Computed values

We ran ωB97M-V//r2SCAN+rVV10 on the etch step (*Si)GeH2Cl → *SiCl + GeH2(g) (GeH2 leaving) on Si(111) terminated with one H per outermost Si atom (1.15 nm² cell) (remark: r2SCAN+rVV10 missed its lab check on barriers; the products lie above the transition state; the saddle covers only part of the step) and found that its activation energy barrier is 1.75 eV and its overall activation barrier including product desorption (maximum energy increase from any state to a subsequent one) is 1.76 eV. We ran HSE06-D3(BJ)//r2SCAN+rVV10 on the reaction O-SiPh(OMe)2* + H2O + H2O → O-SiPh(OH)(OMe)* + MeOH + H2O (co-reactant's ligand exchange; following O-H* + SiPh(OMe)3 → O-SiPh(OMe)2* + MeOH; the grafted Si is bonded to one O of the surface) on hydroxylated (101) surface of α-cristobalite SiO2, 4.9 OH nm⁻², all single silanols (1.63 nm² cell) (remark: r2SCAN+rVV10 missed its lab check on barriers; a higher saddle may lie on the way) and found that its forward reaction barrier from the adsorbed state is 1.33 eV, its apparent barrier referenced to separated reactants is 0.01 eV, its reverse barrier from the adsorbed products is 0.98 eV and its effective energy barrier including the desorption step (largest climb from any state to any later state) is 1.35 eV.